Simulation summary

ThInTe (space group #129), using the ThBiTe cell parameters; PET-OMat-S (machine-learned potential); G<sub>H</sub> 23.21 GPa; polycrystalline Young's modulus (Hill) 60.39 GPa; elastic stiffness c11 76.26 GPa; elastic stiffness c12 43.85 GPa; elastic stiffness c13 38.50 GPa; elastic stiffness c33 64.13 GPa
ZrSnS<sub>4</sub> (space group #7); SevenNet-l3i5 (machine-learned potential); G<sub>H</sub> 23.16 GPa; polycrystalline Young's modulus (Hill) 60.45 GPa; ν (Hill average) 0.305; polycrystalline P-wave velocity 4.325 km/s; aggregate shear-wave velocity V<sub>S</sub> 2.290 km/s; θ<sub>D</sub>^el 275.4 K
GeSSe (space group P3m1), on the lattice of SnSSe; PBE+D3(BJ); G<sub>H</sub> 8.13 GPa; polycrystalline Young's modulus (Hill) 19.64 GPa; elastic stiffness c11 61.68 GPa; elastic stiffness c12 21.03 GPa; elastic stiffness c13 5.54 GPa; elastic stiffness c33 1.78 GPa
Ti<sub>3</sub>Nb<sub>2</sub>CN<sub>4</sub> (space group #160); PET-OMAD-S (machine-learned potential); G<sub>H</sub> 152.1 GPa; polycrystalline Young's modulus (Hill) 384.5 GPa; elastic stiffness c11 460.6 GPa; elastic stiffness c12 139.0 GPa; elastic stiffness c13 205.8 GPa; elastic stiffness c33 426.4 GPa
Al<sub>4</sub>SbP<sub>3</sub> (space group #215), using the Al<sub>4</sub>AsP<sub>3</sub> cell parameters; PET-MAD-S 1.6 (machine-learned potential); G<sub>H</sub> 41.27 GPa; polycrystalline Young's modulus (Hill) 107.7 GPa; elastic stiffness c11 127.2 GPa; elastic stiffness c12 74.03 GPa; elastic stiffness c44 55.41 GPa; ν (Hill average) 0.304
CoCu (space group R-3m); EAM (force field); G<sub>H</sub> 61.05 GPa; polycrystalline Young's modulus (Hill) 159.9 GPa; elastic stiffness c11 253.1 GPa; elastic stiffness c12 102.7 GPa; elastic stiffness c13 74.07 GPa; elastic stiffness c33 256.5 GPa
Ba<sub>2</sub>SrZr<sub>3</sub>O<sub>9</sub> (space group #123); rigid-ion Morse (force field); G<sub>H</sub> 102.5 GPa; polycrystalline Young's modulus (Hill) 258.5 GPa; ν (Hill average) 0.262; polycrystalline P-wave velocity 7.336 km/s; aggregate shear-wave velocity V<sub>S</sub> 4.169 km/s; θ<sub>D</sub>^el 563.9 K
wurtzite InSb; BLYP (remark: doubtful); G<sub>H</sub> 17.32 GPa; polycrystalline Young's modulus (Hill) 43.39 GPa; elastic stiffness c11 54.07 GPa; elastic stiffness c12 20.68 GPa; elastic stiffness c13 12.19 GPa; elastic stiffness c33 64.59 GPa; vs experiment: InSb (F-43m): shear modulus 23 GPa (isotropic average); InSb (zincblende, F-43m): Young's modulus 61.9 GPa (isotropic polycrystal average)